Simulation summary

When a free-standing (001) film of 3 cation layers cut from polar orthorhombic (Pca21) HfO2 (polar axis c, with 1 × (F⁻ added on the positive face and O replaced by F on the negative face) per 26 Å² cell) is calculated with HSE06 on r2SCAN+rVV10 geometries (remark: not checked against measurements; the k-mesh can miss a band edge), the ionization energy at the positive polar face is 6.83 eV, the ionization energy of the negative polar surface is 8.25 eV, the electron affinity (EA) on the face with positive polarisation charge is 2.08 eV, the electron affinity of the negative polar surface is 3.49 eV and the calculated E_gap (counting any surface states) is 4.75 eV. We ran one-shot HSE06 on r2SCAN+rVV10 orbitals and geometries on an unsupported (100) thin film of β-phase (C2/m) Ga2O3 with a thickness of 6 cation layers (indexed on a 12.2 × 3.0 × 5.8 Å cell, 2×1 cell, with 2 × (O replaced by NH) on each face per 35 Å² cell) (remark: not checked against measurements; sensitive to the arrangement of H; the k-mesh can miss a band edge) and found that its ionisation potential averaged over the two faces is 6.01 eV, its electron affinity referenced to the mean vacuum level of the two surfaces is 2.41 eV and its calculated E_gap (counting any surface states) is 3.60 eV. We ran one-shot HSE06 on r2SCAN+rVV10 orbitals and geometries on anatase TiO2 (100) (bulk I41/amd, free-standing slab, 8 cation layers) ((2×1) surface cell of 72 Å², 4 HF adsorbed per side) (remark: not checked against measurements; sensitive to the arrangement of H; the k-mesh can miss a band edge) and found that its ionisation potential averaged over the two faces is 8.73 eV. We ran r2SCAN+rVV10 on a free-standing (-201) film of 4 cation layers cut from θ (C2/m) Al2O3 (indexed on a 11.8 × 2.9 × 5.6 Å cell, bare) (remark: not checked against measurements; the film left that phase as it relaxed, and what it became depends on the search; the k-mesh can miss a band edge) and found that its ionisation potential averaged over the two faces is 7.93 eV, its electron affinity referenced to the mean vacuum level of the two surfaces is 2.99 eV and its calculated E_gap (counting any surface states) is 4.94 eV.